First-principles data

We ran PBE0-D3(BJ) on gaseous HfCpF3 and found that its shortest Hf-C distance (centre to ligand) is 2.495 Å, its longest Hf-C distance (centre to ligand) is 2.501 Å, its Hf-F distance (centre to ligand) is 1.905 Å, its intrinsic atomic orbital charge on the central Hf is 1.81 e and its Bader charge on the central Hf is 2.65 e.

We ran ωB97X-D3(BJ) on gaseous HfCp(NH2)⁻ (doublet, anion of: amido(cyclopentadienyl)hafnium) and found that its shortest Hf-C distance (center to ligand) is 2.459 Å, its longest Hf-C distance (center to ligand) is 2.617 Å, its Hf-N distance is 2.069 Å and its Cp-Hf-N angle is 173 degrees.

When gaseous HfCp2(NMe2)2 is calculated with PBE0-D3(BJ), the shortest Hf-C distance (centre to ligand) is 2.521 Å, the longest Hf-C distance (centre to ligand) is 2.575 Å, the Hf-N distance (centre to ligand) is 2.074 Å, the intrinsic atomic orbital charge on the central Hf is 1.30 e and the Bader charge on the central Hf is 2.31 e.

When gaseous HfCpCl2 (name: dichloro(cyclopentadienyl)hafnium) is calculated with ωB97X-D3(BJ), the shortest Hf-C distance (center to ligand) is 2.435 Å, the longest Hf-C distance (center to ligand) is 2.491 Å, the Hf-Cl distance (center to ligand) is 2.359 Å, the Cl-Hf-Cl angle is 116 degrees, the smallest Cl-Hf-Cp angle is 120 degrees and the largest Cl-Hf-Cp angle is 124 degrees.

We ran ωB97X-D3(BJ) on gaseous HfCp2⁺ (doublet, cation of: bis(cyclopentadienyl)hafnium) and found that its shortest Hf-C distance (center to ligand) is 2.387 Å, its longest Hf-C distance (center to ligand) is 2.469 Å and its Cp-Hf-Cp angle is 142 degrees.